Ga5Al3Sb8 in Amm2, neutral Ga vacancy (site 2 of 3), 32-atom cell, from the pure elements / DFT (LDA) (remark: doubtful) / ΔE<sub>f</sub> 2.20 eV
YCd2SbO6 in R3, Sn substituting for Sb, 1 in 4 / DFT (LDA) (remark: doubtful: the moment doesn't fit the electron count, so bands are partly filled on this k-mesh) / net spin magnetization integrated over the cell 0.868 μ_B / largest local spin magnetic moment μ<sub>spin</sub> 0.096 μ_B
ZrPd<sub>6</sub>In in P4/mmm, niobium atom occupying a zirconium lattice site (Nb<sub>Zr</sub>), 1/4 substitution / DFT-PBEsol (remark: doubtful: the average over energy may be far from the value at the Fermi level itself, and can even change the other way) / N(E) within ~0.4 eV of E<sub>F</sub> 0.412 states/eV per atom
Cs2NbBr2I4 in C2/m / PET-MAD-S 1.6 (machine-learned potential) / average volume per atom 40.8 Å³/atom
Hg<sub>4</sub>Zn<sub>2</sub>Se<sub>3</sub>Te<sub>3</sub> in Pm, gold atom occupying a mercury lattice site (Au<sub>Hg</sub>) (site 4 of 4), 1/8 substitution / SCAN+rVV10 (remark: doubtful: the moment doesn't fit the electron count, so bands are partly filled on this k-mesh) / calculated HOMO-LUMO gap 0.000 eV
FeRuPd<sub>2</sub>Ni<sub>4</sub>B<sub>4</sub> in Amm2 / BEEF-vdW (remark: doubtful: it includes the strain energy of another functional's geometry) / energy of mixing ΔE<sub>mix</sub> (reference states: FePdNi<sub>2</sub>B<sub>2</sub> and RuPdNi<sub>2</sub>B<sub>2</sub>, both in space group Fmm2) 5.428 meV atom⁻¹
Pt<sub>2</sub>AgGa<sub>2</sub> in P4/mbm / mBEEF / N(E) within ~0.4 eV of E<sub>F</sub> 0.225 states/eV per atom
MgIrGe in P-62m / MS-PBEl / N(E) within ~0.4 eV of E<sub>F</sub> 0.330 states/eV per atom
(110) La<sub>5</sub>Ag<sub>4</sub>Cu surface in P4/mmm, 7.8 Å slab / DFT-PBEsol / N(E) within ~0.2 eV of E<sub>F</sub> 1.221 states/eV per atom
Sr<sub>3</sub>TiFe<sub>2</sub>O<sub>9</sub> in P-3m1, neutral missing strontium atom (v<sub>Sr</sub>) (site 1 of 2), 45-atom host supercell / DFT (r2SCAN) / N(E) within ~0.4 eV of E<sub>F</sub> 0.192 states/eV per atom / net spin magnetization integrated over the cell 22.02 μ_B / largest local spin magnetic moment μ<sub>spin</sub> 3.090 μ_B
cubic intermetallic PrAu2In (110) in Fm-3m, 5.0 Å thick / DFT (r2SCAN) / magnetization M 0.65 Bohr magnetons per atom
ScMn2Al5 in I4/mmm / PBEsol+DMFT / largest long-lived d-shell local moment in the paramagnetic state 2.613 μ_B / largest instantaneous d-shell magnetic moment 3.009 μ_B
Mg<sub>6</sub>PtGa<sub>2</sub> in P31m, lead atom occupying a magnesium lattice site (Pb<sub>Mg</sub>) (13-fold site), 1/36 substitution / rev-vdW-DF2 / N(E) within ~0.4 eV of E<sub>F</sub> 0.343 states/eV per atom
W<sub>4</sub>Ru<sub>6</sub>NiPt in P1 / MACE-MPA-0 (machine-learned potential) / formation energy from the elements 0.07 eV/atom
ordered CaAl<sub>0.75</sub>Ga<sub>0.25</sub>AsO in Cm / hybrid DFT (HSE06) / density 3.739 g/cm³ / avg. NN distance r<sub>NN</sub> 2.086 Å / unit-cell parameter a 23.75 Å / unit-cell edge length b 3.899 Å / lattice constant c 6.751 Å / cell angle beta (conventional cell) 106.5 degrees
(101) Au<sub>4</sub>Cu surface in I4/mmm, 8.5 Å slab / MACE-MPA-0 (machine-learned potential) / surface energy 0.95 J/m² [experiment: Cu0.2Au0.8 (alloy): mean surface energy 1.14 J/m² (1123 K)]